DFT results

formula & symmetry & system & method & remark & substitutional energy [eV] \\
\hline
Be2Si2As3P & Pm & Sb substituting for Si (next to 2 As and 2 P), 1 in 8 & DFT-PBE & doubtful: it includes the strain energy of another functional's geometry & 1.3 \\
Sn$_2$S$_3$Se & P2/m & Bi at the Se position, 1/4 substitution & PBE+D3(BJ) & - & 1.4 \\
CaMgF$_4$ & P4/mmm & Sc at the Ca position, 1/4 substitution & DFT-PBEsol & - & 1.9 \\
HfSnSSe$_3$ & P3m1 & As at the Se position (site 1 of 3), 1/12 substitution & MACE-MPA-0+D3(BJ) (machine-learned potential) & - & 1.8 \\
LiGeTaO$_5$ & C2/c & Bi at the Ge position, 1/4 substitution & DFT-PBEsol & doubtful & 3.6 \\
IrPt$_3$Si$_4$ & Pm & Co at the Ir position, 1/4 substitution & DFT (r2SCAN) & doubtful: it includes the strain energy of another functional's geometry & 0.7 \\
CaAg & Cmcm & Ga at the Ag position, 1/12 substitution & DFT (r2SCAN) & doubtful: it includes the strain energy of another functional's geometry & -0.2 \\
Zr$_{10}$Al$_3$Sb$_3$ & P$\bar{6}$2m & Ga at the Al position, 1/6 substitution & MACE-MPA-0 (machine-learned potential) & - & -0.4 \\
alpha-ThSi2-type LaSi$_2$ & I4$_1$/amd & In at the Si position, 1/20 substitution & DFT (r2SCAN) & - & 0.4 \\
Cr3TaCN3 & P3m1 & Si substituting for C, 1 in 4 & DFT (r2SCAN) & - & 2.9 \\
SiGe & P3m1 & Al at the Si position, 1/18 substitution & DFT-PBE & doubtful & 0.3 \\
GaAlSbBi & R3m & Ge at the Sb position, 1/7 substitution & DFT-PBE & doubtful & 0.6 \\
Cu3Au-type TiPt$_3$ & - & Zn at the Pt position, 1/24 substitution & DFT-PBEsol & - & 0.9 \\
W$_3$MoS$_8$ & Imm2 & Fe at the Mo position, 1/4 substitution & MACE-MPA-0 (machine-learned potential) & doubtful: it includes the strain energy of another functional's geometry & 2.3 \\
HfSSe & P3m1 & Ta at the Hf position, 1/9 substitution & PBE+D3(BJ) & - & 2.0 \\
InAlN$_2$ & I$\bar{4}$2d & Hg at the Al position, 1/10 substitution & MACE-MPA-0+D3(BJ) (machine-learned potential) & - & 6.5 \\
TiAu$_4$ & C2/m & Mn at the Ti position, 1/6 substitution & DFT-PBE & - & 0.9 \\
In2Ga4P3Sb3 & Pmm2 & Zn substituting for Ga (next to 4 Sb), 1 in 8 & PET-MAD-S 1.6 (machine-learned potential) & - & 0.3 \\
MoReS$_3$Te & P3m1 & Sb at the Te position, 1/4 substitution & rev-vdW-DF2 & doubtful: it includes the strain energy of another functional's geometry & -0.2 \\
CaC$_2$-II & C2/c & N at the C position, 1/16 substitution & PET-OMat-S (machine-learned potential) & - & -1.6 \\
ZrTi$_3$N$_4$ & Pm$\bar{3}$m & Mo at the Zr position, 1/4 substitution & LAK & doubtful: it includes the strain energy of another functional's geometry & 2.7 \\
MgCd$_2$ZnO$_4$ & P3m1 & In at the Cd position (site 1 of 2), 1/8 substitution & PET-OMat-S (machine-learned potential) & - & -0.7 \\
Li$_2$PbTa$_2$O$_7$ & I4/mmm & Zn at the Li position, 1/4 substitution & PET-OMat-S (machine-learned potential) & - & 2.7 \\
Ga$_4$TeSe$_2$S & P3m1 & P at the Se position (site 1 of 2), 1/8 substitution & PBEsol+D3(BJ) & doubtful: it includes the strain energy of another functional's geometry & 1.3 \\